Within harmonic transition-state theory on RPBE//rev-vdW-DF2, the reaction Hhfac* → hfac* + H* on Ru(0001) (Hhfac: hexafluoroacetylacetone (enol), hfac: hexafluoroacetylacetonate) is found to have a log10 of the forward rate constant in s⁻¹ at 200 °C of 6.3, a log10 of the forward rate constant in s⁻¹ at 300 °C of 7.5, a log10 of the forward rate constant in s⁻¹ at 400 °C of 8.4, a log10 of the reverse rate constant in s⁻¹ at 300 °C, per site at unit coverages of 3.1 and a log10 of the reaction probability per gas-surface collision at 300 °C of -10.9.

Within harmonic transition-state theory on optB88-vdW//rev-vdW-DF2, the reaction Si2H6* → SiH3SiH2* + H* on Mo(110) precovered with 5.3 Cl per nm² (1.12 nm² cell) (remark: the same calculation in rev-vdW-DF2 missed its lab check on clean surfaces' barriers; an adsorbate has partly split; it may split as it lands) is found to have a log10 of the forward rate constant in s⁻¹ at 200 °C of 12.3, a log10 of the forward rate constant in s⁻¹ at 300 °C of 12.4 and a log10 of the forward rate constant in s⁻¹ at 400 °C of 12.6.